First-principles data

r2SCAN+rVV10//PBE0-D3(BJ) gives the gas-phase reaction AlH2(dmap) → AlH(CH3N(CH2)CH2CH(CH3)O) + H2 (dmap: 1-dimethylamino-2-propoxide) (remark: the same calculation in ωB97M-V missed its lab check) a heat of reaction, ΔH, at 298 K of 115.3 kJ mol⁻¹.
PBEsol ΔSCF on r2SCAN+rVV10 geometries gives a C atom (bonded to 3 H and N; one of 2 alike) of intact adsorbed HNMe2 on bare MgO(100) (coverage 0.71 per nm²) a binding energy E<sub>b</sub> of the carbon 1s level with respect to the vacuum level of the surface without adsorbates (calibrated to one measured line) of 290.84 eV.
RPBE//r2SCAN+rVV10 predicts that the reaction MoO2Cl2 → MoOCl2* + O* on bare Co(0001) (0.84 nm² cell) (remark: not checked against measurements; the product is barely a minimum) has an adsorbed-product state energy with respect to the isolated reactants of 0.11 eV.
transition-state theory with Eckart tunneling on PW6B95-D3(BJ)//ωB97X-D3(BJ) gives the gas-phase abstraction Ir(MeCp)(chd) + O → Ir(cyclo[C(CH2)CHCHCHCH])(chd) + OH (chd: 1,3-cyclohexadiene) (remark: not checked against measurements; a lower saddle may exist) a log10 of the high-pressure-limit rate constant (cm³ molecule⁻¹ s⁻¹) at 100 °C of -11.2, a log10 of the high-pressure-limit rate constant (cm³ molecule⁻¹ s⁻¹) at 200 °C of -11.4, a log10 of the high-pressure-limit rate constant (cm³ molecule⁻¹ s⁻¹) at 300 °C of -11.5 and a log10 of the high-pressure-limit rate constant (cm³ molecule⁻¹ s⁻¹) at 400 °C of -11.6.
HISS gives interstitial Cu in low quartz (silica) (net magnetization 0 μB (q = +1), 1 μB (q = 0)) (remark: one charge is never the lowest (negative U); from an extrapolated curve; such values missed their lab check) a Franck–Condon shift d<sub>FC</sub> in charge state 0, from the geometry of charge state +1 of 1.68 eV.
r2SCAN gives germanium (space group Fd-3m) substitutionally doped with gallium to 6.8×10²⁰ atoms/cm³ (1.56 atomic percent) (periodically doped with neutral impurities, r2SCAN cell parameters from before doping, excluding SOC, CB edge read at the L point) (remark: not checked against measurements) an E<sub>V</sub> − E<sub>F</sub> (undoped host with the same number of holes in jellium) of 0.327 eV.
LAK predicts that Ir<sub>2</sub>BaP<sub>2</sub> (I4/mmm) (at the r2SCAN equilibrium geometry) has a ρλ along the a axis at constant λ of 14.4 ×10⁻¹⁶ Ω m², a c-axis ρ₀λ figure of merit in the constant-mean-free-path approximation of 16.5 ×10⁻¹⁶ Ω m² and a resistivity-mean free path product ρλ in the constant-λ approximation (from the orientationally averaged conductivity) of 15.1 ×10⁻¹⁶ Ω m².
optB88-vdW//rev-vdW-DF2 predicts that the reaction SiBr2Cl2* → SiBrCl2* + Br* on Si-terminated hexagonal MoSi2(10-11) (remark: the same calculation in rev-vdW-DF2 missed its lab check; the surface itself rearranges) has a reaction barrier measured from the adsorbed reactant of 0.62 eV and an apparent activation energy relative to the gas-phase reactant of 0.00 eV.
LDA gives P42/nmc-phase Hf<sub>0.5</sub>Zr<sub>0.5</sub>O<sub>2</sub> with 12.5% La and 6.25% Ge cation substitution, compensated by vacancies on 3.12% of the O sites (no applied stress, one SQS realization with cell contents Hf<sub>13</sub>Zr<sub>13</sub>La<sub>4</sub>Ge<sub>2</sub>O<sub>62</sub>) (remark: not checked against measurements; the tetragonal cell is distorted, and is tetragonal only on average) a minimum pseudocubic lattice parameter of 5.071 angstrom, a pseudocubic lattice parameter b<sub>pc</sub>, with a<sub>pc</sub> ≤ b<sub>pc</sub> ≤ c<sub>pc</sub> of 5.116 angstrom and a max(a<sub>pc</sub>, b<sub>pc</sub>, c<sub>pc</sub>) of 5.145 angstrom.
PW6B95-D3(BJ)//ωB97X-D3(BJ) gives the vapor-phase reaction between the acetylacetonato complex Rh(acac) and NH<sub>3</sub> yielding RhH(acac)(NH<sub>2</sub>) (acac: acetylacetonate) (remark: the same calculation in ωB97M-V missed its lab check on transition metals' reaction enthalpies; a ground state's spin is unsure) a reaction enthalpy ΔH<sub>r</sub> (298 K) of -69.0 kJ mol⁻¹.
transition-state theory on PBE0-D3(BJ)//ωB97M-V gives the gas-phase reaction Pb(OEt)4 → Pb(OH)(OEt)3 + C2H4 (remark: not checked against measurements) a lg(k∞/s⁻¹) at T = 200 °C of -11.3, a lg(k∞/s⁻¹) at T = 300 °C of -6.9 and a lg(k∞/s⁻¹) at T = 400 °C of -3.7.
LAK on r2SCAN geometries gives an O atom (bonded to 4 In; 3.11 Å from the defect) at an O vacancy holding one H (charge +1; as H on metal; the missing O was bonded to 4 In; nearest metals In at 2.1 Å, In at 2.2 Å, In at 2.3 Å, In at 2.6 Å and In at 3.5 Å) in a-In–Ga–Zn–O with cation ratio In:Ga:Zn = 10:1:1 (remark: such values missed their lab check; a learned potential made the glass) a C_Q (e²qQ/h) of ¹⁷O of -2.33 MHz.
HSE06 predicts that a B substitutional on Si in 4H-silicon carbide (4H polytype, charge 0, spin 1/2, on the hexagonal site of Si, about Cs symmetry, nucleus: C with 3 Si at 1.86 Å, with the most spin) has a carbon-13 contact hyperfine coupling of 80.2 MHz, an axial component b of the carbon-13 hyperfine tensor (A∥ = a + 2b) of 52.0 MHz, an atomic spin population (Voronoi partitioning) of 0.580 electrons, a site-projected net spin of s character (PAW sphere) of 0.021 electrons and a p-orbital spin population in the atom's PAW sphere of 0.295 electrons.
ωB97M-V//r2SCAN+rVV10 predicts that SiBr<sub>4</sub> precursor or reactant on a fluorinated monoclinic HfO<sub>2</sub>(-111) surface with 18.3 fluorine atoms per nm² (molecular adsorption, coverage 0.76 nm⁻²) (remark: not checked against measurements; the surface is metastable, as it has a lower form) has an E<sub>ad</sub> (negative values indicate attraction to the surface) of -0.57 eV.
ωB97M-V//ωB97X-D3(BJ) predicts that the dipolar dissociation (DD) channel e⁻ + ReF<sub>3</sub> → F⁻ + [ReF<sub>2</sub>]⁺ + e⁻ (gas phase) (remark: not checked against measurements) has a thermochemical threshold E<sub>th</sub>(0 K) of 10.57 eV.
HSE06 predicts that a H–N defect pair (H<sub>i</sub>–N<sub>Ge</sub>) in diamond-cubic germanium (Fd-3m) (at the measured lattice, charge 0, C3v symmetry, local vibrational mode: the 3rd highest of 4) has a harmonic vibrational frequency (64-site supercell, single k-point) of 441 1/cm.